{"formula": "SiGe (F-43m) at a substitutional O doping level of 3.7×10²⁰ cm⁻³ (Si-site dopant fraction x = 1.56%)", "case": "ordered alloy, periodic array of neutral dopants, at the undoped r2SCAN lattice, second-lowest competing form, site symmetry -43m", "xc": "r²SCAN", "remark": "not checked against measurements", "energy with respect to the energetically favoured geometry of site symmetry 3m [eV]": 0.11, "average bond length around O [Å]": 2.222, "off-site displacement of the oxygen atom [Å]": 0.00}
{"formula": "3C-SiC (F-43m) with Be on 1.56% of the Si sites (7.6×10²⁰ cm⁻³)", "case": "periodic array of neutral dopants, at the undoped r2SCAN lattice, a competing form, site symmetry -43m", "xc": "r²SCAN", "remark": "not checked against measurements", "energy with respect to the energetically favoured geometry of site symmetry 3m [eV]": 0.04, "average bond length around Be [Å]": 1.915, "off-site displacement of the beryllium atom [Å]": 0.00, "total magnetization per dopant atom [μ_B]": 1.6}
{"formula": "4H-SiC (P63mc) with Tl on 2.78% of the C sites (1.3×10²¹ cm⁻³)", "case": "periodic array of neutral dopants, site beside 4 Si (hexagonal), at the undoped r2SCAN lattice, a competing form, moved to the site beside 4 Si (quasi-cubic), site symmetry 3m", "xc": "r²SCAN", "remark": "not checked against measurements", "energy with respect to the energetically favoured geometry of site symmetry 3m [eV]": 0.14, "average bond length around Tl [Å]": 2.282, "d_min(Tl–NN) [Å]": 2.258, "longest Tl nearest-neighbor bond length [Å]": 2.290, "off-site displacement of the thallium atom [Å]": 0.08, "total magnetization per dopant atom [μ_B]": 0.65}